crystal; symmetry; theory; remark; result
PuTa4O11; P6322; r2SCAN+U; -; "mean Bader charge (Pu) 2.11 e; mean Bader charge (Ta) 2.98 e; mean Bader charge (O) -1.28 e"
CaZnSnF6; P312; r2SCAN; -; "electrons per atom (filled shells, F 2p) 5.7; band centre from the valence band top (filled shells, F 2p) -3.95 eV"
NaLiTiN2; C2/m; r2SCAN; -; electron effective mass 1.50 m_e
TaNiRhZn; F-43m; r2SCAN; -; "states at Fermi level with spin-orbit coupling 0.23 per eV per atom; cohesive energy with spin-orbit coupling 5.09 eV/atom"
Cu3TiS4; I-42m; r2SCAN; metallic, and in good metals electrons carry most of the heat; "bulk over shear modulus 5.76; longitudinal sound speed 5.03 km/s; transverse sound speed 1.89 km/s; mean sound speed 2.14 km/s; Debye temperature 242 K; minimum lattice thermal conductivity 0.70 W/(m K)"
AgMgCr2O8; C2/m; r2SCAN; -; "Neel temperature 35 K; mean field temperature 54 K; Curie Weiss temperature -25 K; magnon bandwidth 36 meV; fastest magnon speed 18 km/s; slowest magnon speed 5.5 km/s"
Y3Pt2Sn3; Cmcm; r2SCAN; -; "interband ε2 (0.5 eV) 30; interband ε2 (0.75 eV) 31; interband ε2 (1 eV) 32; interband ε2 (1.25 eV) 23; interband ε2 (1.5 eV) 20; interband ε2 (2 eV) 16"
Rb3HBrCl; P21/m; r2SCAN+rVV10; -; volume 34.0 Å³/atom